First-principles data

formula	symmetry	case	theory	calculated E_gap [eV]
InGa3P2Sb2	Cmm2	+3% uniaxial strain along [100], other dimensions held	HSE06	0.51
Zr₂CoNiSi₂	R3̄m, no. 166	-	HSE06	0.00
C₂₀H₁₀I₈O₄	P1̄, no. 2	-	LDA	1.74
WPt₅	P4/mmm, no. 123	P = 4 GPa	OFR2	0.00
Y3ScO6	R-3	at 16 GPa	DD-RSH-CAM	7.96
Sc2CrNi9	P4/mmm	+1% uniaxial strain along [001]	BEEF-vdW	0.00
CoPt₂Cu₃	Pmmm, no. 47	(001)-plane biaxial strain: +1.5%, cell clamped out of plane	LDA	0.00
Sr₂Ca₂SbBiSe	I4mm, no. 107	-	HSE06	1.24
LuSc₅Se₄P₄	P1̄, no. 2	-	r2SCAN	0.00
Ba₂Pd₂Ag	C2/c, no. 15	-	LDA	0.00
O	P4₂/mnm, no. 136	P = 4.5 GPa	PBEsol+D3	0.00
W₃Pd₂	I4/mmm, no. 139	fixed Nb₃Pd₂ cell	HSE03	0.00